DFT results

SrSnP (P4/nmm) / r2SCAN meta-GGA / D(E) averaged from about 0.2 eV below to about 0.2 eV above EF 0.263 states/eV per atom
CaCdSn (P6_3mc), at the lattice parameters of SrCdSn / WC / D(E) averaged from about 0.2 eV below to about 0.2 eV above EF 0.128 states/eV per atom